Formula	Symmetry	Method	Remark	Energy of mixing from In8P3As2Sb3 and Al8P3As2Sb3 in the Pm structure [meV/atom]
Al7 As2 In1 P3 Sb3	Pm	HSE06+D3(BJ)	doubtful: it includes the strain energy of another functional's geometry	11.63